First-principles data

Within HSE06, Ca2(CN2)F2 (P-3m1) is found to have a calculated band gap of 5.3 eV.